Simulation summary

Compound & System & Method & Remark & Result \\
\hline
OH-terminated SiO$_{2}$(101) (α-cristobalite, single silanols, 4.9 OH nm⁻²) & etch step (*O)2SnF2 + H2O(g) → (*O)SnF2(OH) + *OH (H2O breaking the Sn-O back bond; once the site has reacted with 1 HF; Sn in place of the reacting Si atom; the site also has a dative bond to *OH), 1.63 nm² cell & r²SCAN+rVV10 & the saddle covers only part of the step & Sn-O distance at the transition state (a bond that the reaction forms) 2.03 Å; O-H distance at the transition state (a bond that the reaction forms) 1.13 Å; scissile O–H bond length in the transition structure 1.36 angstrom; scissile Sn–O bond length in the transition structure 2.20 angstrom; TS imaginary frequency (lower bound) 330 1/cm \\
NH$_{2}$/OH/NH-terminated amorphous Si$_{2}$N$_{2}$O (1.7, 3.4 and 3.4 groups/nm², respectively) & reaction O-H* + SnCl4 → O-SnCl3* + HCl, 1.18 nm² cell & r²SCAN+rVV10 & one patch of a glass that a learned potential made; the slab has a lower form & Sn–O separation at the saddle point for the bond that forms 2.09 angstrom; d$_{TS}$(O–H) of the bond cleaved in the reaction 1.08 angstrom; d$_{TS}$(Sn–Cl) of the bond cleaved in the reaction 3.19 angstrom; lower bound on the imaginary frequency of the transition state 51 1/cm \\